DFT results

* ordered CaZr0.5Ti0.5GeO5 (P-1, #2): r2SCAN+rVV10 modulus of rigidity (G) 65 GPa, tensile modulus 166 GPa
* Cu2CdSiTe2Se2 (C2): DFT-r2SCAN net magnetic moment μ 0.00 μB/atom